monoclinic SnBa2SiS6 in C2 | r2SCAN (remark: doubtful: the cell and its end members may not have kept one structure) | energy relative to the composition-weighted average of BaSiS3 and BaSnS3 in their C2/m forms 19.80 meV atom⁻¹